Within PBEsol on HSE06 geometries, Ir on Si's site in 3C-SiC [F-43m] (3C polytype, charge 0, spin 1/2, about Cs symmetry, nucleus: C with 4 Si at 1.88 to 1.89 Å, 4.77 Å from the atom with the most spin, mean of 2 alike, the highest in isotropic coupling's size of 4 such) (remark: probably depends on the cell's size) is found to have a ¹³C Fermi contact term a of 13.8 MHz, an anisotropic ¹³C HFC A_aniso (A∥ = A_iso + 2A_aniso) of 0.56 MHz and a Voronoi spin population of the atom of 0.008 electrons.
Within PBEsol on HSE06 geometries, Au at a substitutional site in cubic diamond (C) (charge -2, spin 1/2, about Cs symmetry, nucleus: C with 3 C at 1.47 to 1.50 Å and 1 Au at 1.91 Å, 3.07 Å from the atom with the most spin, mean of 2 alike) is found to have a ¹³C Fermi contact term a of 2.40 MHz, an anisotropic ¹³C HFC A_aniso (A∥ = A_iso + 2A_aniso) of 7.42 MHz and a Voronoi spin population of the atom of 0.059 electrons.